{"compound": "FeCoSn2 intermetallic", "space_group": "P6/mmm", "system": "(0001) plane strained biaxially by +2.4%", "method": "PBEsol", "near-Fermi-level density of states (DOS, window half-width ≈ 0.4 eV) [states/eV per atom]": 0.885, "spin polarization near the Fermi level [%]": -11.75, "largest on-site spin moment [μB]": 2.097}
{"compound": "GeMoSi7W3", "space_group": "Cm", "system": "(001) plane strained biaxially by +1.2%", "method": "r2SCAN", "near-Fermi-level density of states (DOS, window half-width ≈ 0.4 eV) [states/eV per atom]": 0.114, "strain energy per atom [meV atom⁻¹]": 6.253, "average in-plane normal stress (+ tensile, − compressive) [GPa]": 6.054}
{"compound": "CuCrTiS4", "space_group": "Imma", "system": "-0.5% biaxial strain in the (100) plane", "method": "PBEsol", "near-Fermi-level density of states (DOS, window half-width ≈ 0.4 eV) [states/eV per atom]": 0.325, "spin polarization near the Fermi level [%]": 29.93, "largest on-site spin moment [μB]": 2.648, "strain energy per atom [meV atom⁻¹]": 0.553, "average in-plane normal stress (+ tensile, − compressive) [GPa]": -0.861}
{"compound": "Nb3Pt2Al7 intermetallic", "space_group": "Fmmm", "method": "PBEsol", "near-Fermi-level density of states (DOS, window half-width ≈ 0.4 eV) [states/eV per atom]": 0.702}
{"compound": "Pt4S3Se5", "space_group": "P3m1", "system": "P3m1 order with 38% unlike pairs", "method": "r2SCAN+D3(BJ)", "near-Fermi-level density of states (DOS, window half-width ≈ 0.4 eV) [states/eV per atom]": 0.191, "relative energy vs. the P3m1 ordering with 25% heteroatomic pairs [meV atom⁻¹]": 1.343}
{"compound": "S3Se5V2W2", "space_group": "Pm", "system": "at the lattice parameters of W2Mo2S3Se5", "method": "PBE+D3(BJ)", "remark": "doubtful", "near-Fermi-level density of states (DOS, window half-width ≈ 0.4 eV) [states/eV per atom]": 0.496}
{"compound": "NbSTe", "space_group": "P-3m1", "method": "PBE+D3(BJ)", "remark": "doubtful", "near-Fermi-level density of states (DOS, window half-width ≈ 0.4 eV) [states/eV per atom]": 0.820}
{"compound": "hcp nickel", "space_group": "P6_3/mmc", "system": "AFM, alternating (0001) planes", "method": "PBEsol", "remark": "doubtful", "near-Fermi-level density of states (DOS, window half-width ≈ 0.4 eV) [states/eV per atom]": 2.280}